Simulation summary

monoclinic aluminium niobate, +1.5% uniaxial strain along [010] by DFT-PBEsol → E(ε) − E(0) 2.218 meV atom⁻¹, stress along the uniaxial loading direction (positive for tension) 4.010 GPa
CuInSiS4 (#82), +1% biaxial strain in the (001) plane by vdW-DF-cx → E(ε) − E(0) 0.511 meV atom⁻¹, mean in-plane stress (negative in compression) 0.375 GPa
silicon phosphide (#166), +2% biaxial strain in the (0001) plane by r2SCAN+D3(BJ) → E(ε) − E(0) 10.54 meV atom⁻¹, mean in-plane stress (negative in compression) 4.096 GPa
GaTaO4 (Cmmm), +3% uniaxial strain along [010], other dimensions held by DFT-PBEsol → E(ε) − E(0) 7.032 meV atom⁻¹, stress along the uniaxial loading direction (positive for tension) 6.770 GPa
InCl2Br (#12), +3% shear strain between [010] and [001] by PET-OMat-S+D3(BJ) (machine-learned potential) → E(ε) − E(0) 0.604 meV atom⁻¹, shear stress component 0.222 GPa
alpha-B (R-3m), +1.2% biaxial strain in the (0001) plane by r2SCAN+D4 → E(ε) − E(0) 3.629 meV atom⁻¹, mean in-plane stress (negative in compression) 6.566 GPa
alpha-arsenic tritelluride (#12), -1.5% uniaxial strain along [001] by SevenNet-l3i5+D3(BJ) (machine-learned potential) → E(ε) − E(0) 0.289 meV atom⁻¹, stress along the uniaxial loading direction (positive for tension) -0.221 GPa
pyrite-type zinc peroxide, +3% biaxial strain in the (001) plane, other dimensions held by PET-OMat-S (machine-learned potential) → E(ε) − E(0) 15.17 meV atom⁻¹, mean in-plane stress (negative in compression) 7.233 GPa
MgGaAlSeS2Te (P1), +0.8% biaxial strain in the (001) plane by DFT (r2SCAN) → E(ε) − E(0) 0.454 meV atom⁻¹, mean in-plane stress (negative in compression) 0.350 GPa
SnSi2 (#141), -1.5% biaxial strain in the (001) plane by GFN1-xTB (tight binding) → E(ε) − E(0) 3.518 meV atom⁻¹, mean in-plane stress (negative in compression) -1.504 GPa
2H-tungsten diselenide, +2.25% biaxial strain in the (0001) plane, other dimensions held by rev-vdW-DF2 → E(ε) − E(0) 13.23 meV atom⁻¹, mean in-plane stress (negative in compression) 4.696 GPa
Si2GeSn (#8), -1% uniaxial strain along [010] by DFT-PBEsol → E(ε) − E(0) 0.787 meV atom⁻¹, stress along the uniaxial loading direction (positive for tension) -1.026 GPa